Calculated properties

1. rubidium niobium tungsten oxide (RbNbWO₆) [No. 74]: DFT (r2SCAN) atomic volume 15.5 Å3/atom
2. MgZnO2 [R-3m], +2.25% biaxial strain in the (0001) plane: DFT (PBEsol) hole conductivity effective mass (directional harmonic mean) 1.208 m₀